Simulation summary

r2SCAN predicts that Pb₂SiO₆ in C2/c has a depth of the self-trapped hole's level of 1.20 eV and a hole self-trapping energy of 0.483 eV.